A surface Mo atom (bonded to 2 O, H and 10 Mo; 1.1 Å below the adsorbate-free surface's top heavy atom) beside reacted HF (split into F (on Mo) and H (on Mo)) on half-monolayer (2×1) phase of O in triply coordinated sites on Mo(110) (at a coverage of 0.89/nm²) was studied in r²SCAN+rVV10 (remark: other products may be lower), where its shortest Mo–O bond length equals 2.03 Å, its maximum bond distance r_max(Mo–O) equals 2.05 Å, its length of the Mo–H bond equals 2.04 Å, its minimum Mo–Mo bond length equals 2.67 Å and its longest Mo–Mo bond length equals 3.16 Å.